Calculated properties

Hg2Zn2S2TeSe [Cm] by N12 -> mixing energy relative to HgZnSSe and HgZnSTe in the Cm structure 6.347 meV/atom